Simulation summary

AsCaMn₂P (space group P3m1), at p = 2 GPa; PBE (remark: doubtful); distance from phosphorus to the closest atom in its first coordination shell 2.296 Å; maximum first-shell bond length around phosphorus 2.442 Å
P₂Se₃ (space group P2₁/c); PBE+D3(BJ); distance from phosphorus to the closest atom in its first coordination shell 2.294 Å; maximum first-shell bond length around phosphorus 2.347 Å